Calculations on tetragonal AcCdOSb [P4/nmm] with hybrid DFT (HSE06) yield a theoretical Eg of 1.23 eV.
With hybrid DFT (HSE06), we obtain for orthorhombic Ru6SbSc5 [Immm] a theoretical Eg of 0.00 eV.
Calculations on rhombohedral Ga4NiPd3 [R3] with DFT (r2SCAN) yield a theoretical Eg of 0.00 eV.
With hybrid DFT (HSE06), we obtain for monoclinic Cl6CrIn2Zn [Cm] a theoretical Eg of 3.28 eV.
Calculations on orthorhombic barium hafnium sulfide [Pnma] with GW (G₀W₀@r2SCAN) yield a theoretical Eg of 2.44 eV.
Calculations on rhombohedral Al3F12NaTl2 [R-3m] with hybrid DFT (HSE06) yield a theoretical Eg of 6.95 eV.
With hybrid DFT (HSE06), we obtain for AgGe2AsSe6 [C2/c] a theoretical Eg of 1.48 eV.
Calculations on tetragonal O9P2SiV [P4/ncc] with hybrid DFT (HSE06) yield a theoretical Eg of 4.30 eV.
With hybrid DFT (HSE06), we obtain for BaUPO2 [Cmcm] a theoretical Eg of 1.32 eV.
Calculations on α-Cu2P2O7 [C2/c] with hybrid DFT (HSE06) yield a theoretical Eg of 4.33 eV.
Calculations on orthorhombic In5P3S3 [Pmm2] with hybrid DFT (HSE06) yield a theoretical Eg of 1.73 eV.
With r2SCAN+U, we obtain for monoclinic Ba7F34Fe7 [C2/m] a theoretical Eg of 1.07 eV.
Calculations on rhombohedral mercury(II) orthoborate [R-3c] with hybrid DFT (HSE06) yield a theoretical Eg of 3.89 eV.
With hybrid DFT (HSE06), we obtain for rhombohedral CeCsPo2 [R-3m] a theoretical Eg of 1.95 eV.
With hybrid DFT (HSE06), we obtain for hexagonal N2VY [P6_3/mmc] a theoretical Eg of 0.87 eV.
Calculations on monoclinic O6Se2Ti [P2_1/c] with GW (G₀W₀@r2SCAN) yield a theoretical Eg of 4.60 eV.
With hybrid DFT (HSE06), we obtain for K2AgCr2O8·2H2O [P-1] a theoretical Eg of 2.29 eV.
Calculations on triclinic C12H8CdN2O3S2 [P-1] with hybrid DFT (HSE06) yield a theoretical Eg of 3.35 eV.
With hybrid DFT (HSE06), we obtain for triclinic C15H14BrNO3 [P-1] a theoretical Eg of 3.55 eV.
With hybrid DFT (HSE06), we obtain for CaEuU2O8 [R-3m] a theoretical Eg of 0.00 eV.
With r2SCAN+rVV10, we obtain for FeNbS5 [P21/m] a theoretical Eg of 0.00 eV.
Calculations on BiInO3 [C2/c] with hybrid DFT (HSE06) yield a theoretical Eg of 4.18 eV.
With hybrid DFT (HSE06), we obtain for monoclinic NaO6Sr2Te [P2_1/c] a theoretical Eg of 0.78 eV.
With r2SCAN+rVV10, we obtain for monoclinic calcium monocarbide [C2/m] a theoretical Eg of 0.00 eV.